First-principles data

Cs₂NiH₆ (cesium nickel hydride) (P3̄m1) by hybrid DFT (HSE06) -> calculated band gap E_g 4.0 eV
Ag₃P₁₆I₃ (Pmn2₁) by DFT (r2SCAN) -> heavier-carrier mean m* 0.37 mₑ
Li₂MgH₄ (lithium magnesium hydride) (Fd3̄m), temperature: 600, bands: hse06, doping: 21 by Boltzmann transport with scattering in proportion to the density of states (r2SCAN's bands fitted to HSE06's, with spin-orbit coupling) -> Seebeck coefficient at 600 K and an electron concentration of 10²¹ cm⁻³ with a scattering rate proportional to the density of states -95 μV K⁻¹, p-type Seebeck coefficient S (p = 10²¹ cm⁻³, T = 600 K, τ⁻¹ ∝ DOS) 230 μV K⁻¹
RbWO3F (Cm) by hybrid DFT (HSE06) -> calculated band gap E_g 2.8 eV